Calculated properties

compound; space group; experimental value; functional; remark; E_form [eV/atom]
SiGe; Pmma, no. 51; -; LDA; -; 0.01
GaAlP2 (gallium aluminum phosphide); R3m, no. 160; -; WC; doubtful: it includes the strain energy of another functional's geometry; -0.49
TiGeSi2N4O2; P1, no. 1; -; PBE; doubtful: it includes the strain energy of another functional's geometry; -1.36
PdTe2 (palladium telluride); Pa-3, no. 205; PdTe2 (P-3m1): formation enthalpy = -75.75 kJ/mol (298.15 K, solution calorimetry); r2SCAN; doubtful: it includes the strain energy of another functional's geometry; -0.30
Sc6Ga2AlInN10; Amm2, no. 38; -; r2SCAN; -; -1.42
NbAl; P-6m2; -; PBE; -; -0.19
TlGaSSe; P3m1, no. 156; -; LDA; -; -0.38
Fe2CoNi2 intermetallic; I4/mmm, no. 139; -; MACE-MPA-0 (machine-learned potential); -; 0.00